Task: estimate the HSE06 result for Mg3ZnGe2O8 (R-3m).
Answer: enthalpy of mixing ΔH<sub>mix</sub> from the Fd-3m end members Mg<sub>2</sub>GeO<sub>4</sub> and Zn<sub>2</sub>GeO<sub>4</sub> -2.435 meV per atom